DFT results

S4 Ti1 W1 in P-6m2, hexagonal by rev-vdW-DF2 (remark: without LO-TO splitting) -> maximum zone-center phonon frequency (no LO-TO splitting) 409 cm⁻¹